## Fe4Ni5 (I4/mmm)
r2SCAN results
magnetic moment: 1.72 Bohr magnetons per atom

## magnesium nickel fluoride MgNi₃F₈ (R3̄m, No. 166), 2D slab, 1 layer
r2SCAN+rVV10 results
magnetic moment: 0.50 Bohr magnetons per atom

## iron palladium aluminum boride Fe₂PdAl₂B₂ (Cmmm, No. 65), (100) face, 5.8 Å film
HSE06 results
magnetic moment: 0.72 Bohr magnetons per atom

## KMoPO5Cl (P4/nmm), (100) surface, 6.4 Å film
r2SCAN+rVV10 results
magnetic moment: 0.11 Bohr magnetons per atom

## Mn3Fe4 (I4/mmm), (101) surface, 8.2 Å film
r2SCAN results
remark: doubtful: the cells may differ in a second way, such as a distortion that only some of them made, so their differences needn't come from the stated change
magnetic moment: 3.27 Bohr magnetons per atom

## barium nickel fluoride Ba₂NiF₆, slab model of the (0001) surface, about 9 Å thick (on the ordered crystal's own axes)
HISS results
magnetic moment: 0.22 Bohr magnetons per atom

## caesium manganese bromide (P6₃/mmc, No. 194), (101̄0) face, 19.6 Å film
PBEsol results
remark: not the ground state
magnetic moment: 1.00 Bohr magnetons per atom

## Co-Ni-Cu compound CoNi₃Cu₄ (R3m, No. 160), (112̄0) face, 6.2 Å film
r2SCAN+rVV10 results
magnetic moment: 0.52 Bohr magnetons per atom

## yttrium manganese silicide YMn₂Si₂ (I4/mmm, No. 139), (100) face, 3.8 Å film
vdW-DF-C09 results
magnetic moment: 1.05 Bohr magnetons per atom

## Mn-Fe-Co compound MnFe₃Co (Imm2, No. 44)
HSEsol results
remark: doubtful: the result may owe much to the strain of another method's geometry
magnetic moment: 2.74 Bohr magnetons per atom

## Fe-Co-Ni compound FeCoNi (Pnma, No. 62), (001) face, 11.2 Å film
r2SCAN results
remark: doubtful: the cells may differ in a second way, such as a distortion that only some of them made, so their differences needn't come from the stated change
magnetic moment: 1.87 Bohr magnetons per atom

## Ti-V-Al compound TiVAl₂ (I4/mmm, No. 139), (100) face, 5.8 Å film
r2SCAN results
remark: doubtful
magnetic moment: 0.10 Bohr magnetons per atom